First-principles data

monoclinic NbSi₃C₄ in Pm, no. 6 by DFT (LDA) → mean density of states in a window of roughly ±0.4 eV centred on EF 0.219 states/eV per atom
monoclinic Ge₇Si₃C₄ in Cm, no. 8, neutral Ge interstitial (Geᵢ), 42-atom simulation cell by hybrid DFT (HSE06) → mean density of states in a window of roughly ±0.4 eV centred on EF 0.124 states/eV per atom
trigonal Sr₂RuGa₆ in P-3, no. 147, Hg at the Ga position (HgGa), 1 in every 18 substituted by DFT (PBEsol) → mean density of states in a window of roughly ±0.4 eV centred on EF 0.454 states/eV per atom
TiAl3-type Pd3In in I4/mmm by TM → mean density of states in a window of roughly ±0.4 eV centred on EF 0.575 states/eV per atom